## RbLiTeBr6 (P312, trigonal)
PBEsol+D3 results
remark: doubtful: it relaxed to a cell whose proportions differ from the given one's by over 8%
elastic Debye temperature: 106.3 K